First-principles data

* OH-terminated amorphous HfO<sub>2</sub> (6.7 OH nm⁻²), reaction O-H* + Hf(MeCp)2Me(OMe) → O-Hf(MeCp)2Me* + MeOH (Hf(MeCp)2Me(OMe) = methoxo(methyl)bis(methylcyclopentadienyl)hafnium) at a full inhibitor layer of trimethoxy(propyl)silane (bound by Si(nPr)(OMe)3 + H* → SiC5H13O2* + CH4O; 2.5 per nm²), cell footprint 1.19 nm², gas pressure set to 10 Pa: transition-state theory on r²SCAN+rVV10 (remark: not checked against measurements; a structure isn't fully relaxed; from a constrained structure, not a true saddle; one patch of a glass that a learned potential made; the final products' energy is unknown; with estimated vibrations) log10(r<sub>net</sub> / s⁻¹) per site at 150 °C, competing reactions neglected -50.4, log10(r<sub>net</sub> / s⁻¹) per site at 250 °C, competing reactions neglected -41.5, log10(r<sub>net</sub> / s⁻¹) per site at 350 °C, competing reactions neglected -35.5
* clean TiN (100) facet, reaction [C2H3O2]* + MoCl5 → Cl* + [C2H3O2]MoCl4* at a full inhibitor layer of acetic acid (bound by AcOH → C2H3O2* + ½ H2; 5.6 per nm²), cell footprint 1.78 nm², gas pressure set to 10 Pa: transition-state theory on rev-vdW-DF2//r²SCAN+rVV10 (remark: not checked against measurements; each molecule is taken to wait as the bound ion; from a constrained structure, not a true saddle; its electronic state is in doubt; the adsorbed precursor is ionized, so this holds only at about one per cell; the product can fall back, so it assumes a further step that takes 1 s; with estimated vibrations) log10(r<sub>net</sub> / s⁻¹) per site at 250 °C, competing reactions neglected -7.0, log10(r<sub>net</sub> / s⁻¹) per site at 400 °C, competing reactions neglected -8.6, log10(r<sub>net</sub> / s⁻¹) per site at 550 °C, competing reactions neglected -9.7
* Si(100)-(2×1), with one H on each dimer atom, reaction MoOF4 → MoOF3* + F* (opening one of the surface's Si-Si bonds), 1.18 nm² cell, gas at 10 Pa: transition-state theory on optB88-vdW//r²SCAN+rVV10 (remark: r2SCAN+rVV10 missed its lab check on sticking probabilities; a lower path may exist; a spin crossing wasn't calculated; a structure isn't fully relaxed; an electron probably moves on adsorption; the product can fall back, so it assumes a further step that takes 1 s; with estimated vibrations) log10(r<sub>net</sub> / s⁻¹) per site at 150 °C, competing reactions neglected -8.4, log10(r<sub>net</sub> / s⁻¹) per site at 250 °C, competing reactions neglected -7.9, log10(r<sub>net</sub> / s⁻¹) per site at 350 °C, competing reactions neglected -8.6, log10(r<sub>net</sub> / s⁻¹) per site at 450 °C, competing reactions neglected -9.2
* hydroxylated m-ZrO<sub>2</sub>(-111) surface (4.5 bridging OH/nm²), reaction HfCp2Me2 → Hf(C5H5)2Me* + Me* (HfCp2Me2 = bis(cyclopentadienyl)dimethylhafnium), cell footprint 1.33 nm², gas pressure set to 10 Pa: transition-state theory on HSE06-D3(BJ)//r²SCAN+rVV10 (remark: r2SCAN+rVV10 missed its lab check on sticking probabilities; a lower path may exist; includes a rearrangement of the surface; the product can fall back, so it assumes a further step that takes 1 s; with estimated vibrations) log10(r<sub>net</sub> / s⁻¹) per site at 150 °C, competing reactions neglected 2.1, log10(r<sub>net</sub> / s⁻¹) per site at 250 °C, competing reactions neglected -0.2, log10(r<sub>net</sub> / s⁻¹) per site at 350 °C, competing reactions neglected -2.6, log10(r<sub>net</sub> / s⁻¹) per site at 450 °C, competing reactions neglected -4.3